DFT results

According to OFR2, Sr6PdZn in P-31c has a density of electronic states g(E) within roughly 0.4 eV on either side of the Fermi level of 0.947 states/eV per atom.

At the vdW-DF-cx level, neutral Au_Cs in CsAuTe in Pmma (pure-element reservoirs, 24-atom supercell) (remark: doubtful: it includes the strain energy of another functional's geometry) shows an E_form of 3.68 eV.

According to HSEsol, the (11-20) face of CsAcS2 in R-3m (6.6 Å thick) (remark: doubtful: it includes the strain energy of another functional's geometry) has an E_surf of 0.68 J/m2.

According to r²SCAN, the (10-11) surface of NiCu2 in P-3m1 (10.2 Å film) has a density of electronic states g(E) within roughly 0.2 eV on either side of the Fermi level of 0.650 states/eV per atom.

At the r2SCAN-L level, Cd_Ta (6-fold site) in Ta3B2 in P4/mbm (site fraction 1/24) shows a density of electronic states g(E) within roughly 0.4 eV on either side of the Fermi level of 0.317 states/eV per atom.

According to r2SCAN+D3(BJ), La_Zr (site 1 of 3) in HfZr3S7Se in P3m1 (site fraction 1/9) (remark: doubtful: the moment doesn't fit the electron count, so bands are partly filled on this k-mesh) has a net spin magnetisation per cell of 0.521 μ_B and a largest on-site spin moment of 0.094 μ_B.

According to PET-OMat-S (machine-learned potential), the (001) face of ZrCo4P2 in P4_2/mnm (7.0 Å thick) has an E_surf of 2.24 J/m2.

According to mBEEF, Bi_Sn in Ca3PtGa3Sn2 in P31m (site fraction 1/6) (remark: doubtful: it includes the strain energy of another functional's geometry) has a substitutional energy of -0.36 eV.